Calculated properties

monoclinic AgFeF5 (C2/c, monoclinic) by r²SCAN+U (remark: without LO-TO splitting) → highest optical phonon frequency at Γ 585 cm^-1
Sr3YIrO6 (R-3c) by r2SCAN → electron-phonon contribution to the band gap temperature coefficient at 300 K (fixed lattice) -0.97 meV/K, fixed-lattice el-ph contribution to ΔEg(ZPR) -547 meV, electron-phonon renormalization of the band gap at 300 K (fixed lattice) -692 meV